{"formula": "intermetallic W2CoPt", "sg": "Pmm2", "xc": "PBEsol", "electronic density of states near the Fermi level (within about 0.2 eV) [states/eV per atom]": 0.568, "average electron speed at the Fermi level [10⁵ m/s]": 4.460}
{"formula": "Hf2WSiC4", "sg": "P3m1", "case": "at 4 GPa", "xc": "PBE", "electronic density of states near the Fermi level (within about 0.2 eV) [states/eV per atom]": 0.408}
{"formula": "Cu2ZrP2 (copper zirconium phosphide)", "sg": "P-3m1", "case": "+1.2% uniaxial strain along [0001]", "xc": "PBEsol+SOC", "electronic density of states near the Fermi level (within about 0.2 eV) [states/eV per atom]": 0.150}
{"formula": "BaVO2S", "sg": "P4/mmm", "xc": "RPBE", "electronic density of states near the Fermi level (within about 0.2 eV) [states/eV per atom]": 0.411, "spin polarisation in the vicinity of the Fermi level [%]": 97.22, "largest local magnetic moment (spin contribution) [μ_B]": 1.088}
{"formula": "CaF2-type nickel disilicide", "case": "+1.2% uniaxial strain along [001]", "xc": "LDA", "electronic density of states near the Fermi level (within about 0.2 eV) [states/eV per atom]": 0.303, "average electron speed at the Fermi level [10⁵ m/s]": 6.971}
{"formula": "Sn2PbSi", "sg": "P-4m2", "xc": "BLYP", "remark": "doubtful", "electronic density of states near the Fermi level (within about 0.2 eV) [states/eV per atom]": 0.186}
{"formula": "NiCu2Al", "sg": "F-43m", "case": "at 3 GPa", "xc": "PBEsol", "electronic density of states near the Fermi level (within about 0.2 eV) [states/eV per atom]": 0.390, "average electron speed at the Fermi level [10⁵ m/s]": 8.242}
{"formula": "Ba2HfReO6 (barium hafnium rhenium oxide)", "sg": "P4/mmm", "case": "+2.25% shear strain between [110] and [001]", "xc": "SCAN", "electronic density of states near the Fermi level (within about 0.2 eV) [states/eV per atom]": 0.245, "energy relative to the unstrained structure [meV atom⁻¹]": 1.999, "tangential stress [GPa]": 2.060}
{"formula": "Pt2Pd3Ge2Sn3", "sg": "P3m1", "xc": "r2SCAN", "electronic density of states near the Fermi level (within about 0.2 eV) [states/eV per atom]": 0.448}
{"formula": "intermetallic Pt3Cu", "sg": "Pmmm", "case": "-2.4% uniaxial strain along [001]", "xc": "SCAN", "electronic density of states near the Fermi level (within about 0.2 eV) [states/eV per atom]": 1.189, "average electron speed at the Fermi level [10⁵ m/s]": 3.022}
{"formula": "MgAl2CGe", "sg": "P3m1", "case": "at 3 GPa", "xc": "BLYP", "electronic density of states near the Fermi level (within about 0.2 eV) [states/eV per atom]": 0.153}
{"formula": "Heusler MnNi2Sn", "sg": "Fm-3m", "xc": "PBE", "electronic density of states near the Fermi level (within about 0.2 eV) [states/eV per atom]": 0.619, "average electron speed at the Fermi level [10⁵ m/s]": 4.619, "spin polarisation in the vicinity of the Fermi level [%]": -26.03, "largest local magnetic moment (spin contribution) [μ_B]": 3.658}
{"formula": "CdMnTe2 (cadmium manganese telluride)", "sg": "P-3m1", "xc": "r2SCAN", "electronic density of states near the Fermi level (within about 0.2 eV) [states/eV per atom]": 0.093, "spin polarisation in the vicinity of the Fermi level [%]": 79.06, "largest local magnetic moment (spin contribution) [μ_B]": 4.296}
{"formula": "Li2TiMoO6 (lithium titanium molybdenum oxide)", "sg": "P4/mmm", "case": "at 10 GPa", "xc": "PBE", "remark": "doubtful", "electronic density of states near the Fermi level (within about 0.2 eV) [states/eV per atom]": 0.064}
{"formula": "InNiO3 (indium nickel oxide)", "sg": "P4mm", "xc": "PBE", "remark": "not the ground state", "electronic density of states near the Fermi level (within about 0.2 eV) [states/eV per atom]": 0.348, "spin polarisation in the vicinity of the Fermi level [%]": 19.69, "largest local magnetic moment (spin contribution) [μ_B]": 0.447}
{"formula": "NbWO5 (niobium tungsten oxide)", "sg": "I4mm", "xc": "revPBE", "electronic density of states near the Fermi level (within about 0.2 eV) [states/eV per atom]": 0.270}